PBEsol predicts that the 60° dislocation with Burgers vector 1/2⟨110⟩ in silver (Ag) (Fm-3m) (Burgers vector 1/2⟨110⟩, line along ⟨110⟩, glide plane (111), dipole array with cores 25 Å apart) (remark: not checked against measurements) has an excess volume per unit length, ΔV/L of 2.4 Å³/Å.